Computed values

Ga2S2Te [I41md]; vdW-DF3-opt2; computed maximum gap around the Fermi energy 2.006 eV; computed energy separation between the highest filled and lowest empty states 2.006 eV
La2Pt2Au [P4/mbm], neutral La vacancy, 30-atom cell, from the pure elements; r2SCAN+SOC (remark: doubtful: it includes the strain energy of another functional's geometry); defect formation energy 4.06 eV
Mn2Fe10Pt2CoNi [Imm2]; PET-OMat-S (machine-learned potential); formation enthalpy -0.03 eV atom⁻¹
TiPd4Al3 (11-20) surface [R-3m], 4.3 Å thick layer; r2SCAN+SOC; vacuum work function 4.67 eV
CaGa4O7 [C2/c], Mo substituting for Ca, 1 in 4; r²SCAN (remark: doubtful); maximum spin magnetic moment on a single atom 2.565 Bohr magnetons
CaY3, slab model of the (0001) surface, ~11 Å thick ({0001} of the parent hexagonal lattice), outermost Ca replaced by Sr; HSE; computed energy band gap 0.00 eV
Y4BiTe2S [Imma]; WC; near-Fermi-level density of states (DOS, window half-width ≈ 0.4 eV) 0.486 states/eV per atom
Pt6AgIn [P4/mmm], Li substituting for Ag, 1 in 4; HSE; substitution energy -1.66 eV
HgGa4Sb4Te [R3m]; GGA-PBEsol; volume 29.6 A^3/atom
Cs2H4AsPO8 [C2]; GGA-PBEsol; computed energy band gap 4.45 eV
HfCu8In3 [P3m1]; GGA-PBEsol; near-Fermi-level density of states (DOS, window half-width ≈ 0.4 eV) 0.329 states/eV per atom
AuGaSe2 [P42/m], iodine on the selenium site, on 1 of 16 sublattice sites; GGA-PBEsol (remark: doubtful: the moment doesn't fit the electron count, so bands are partly filled on this k-mesh); total magnetization of the cell 0.522 Bohr magnetons; maximum spin magnetic moment on a single atom 0.066 Bohr magnetons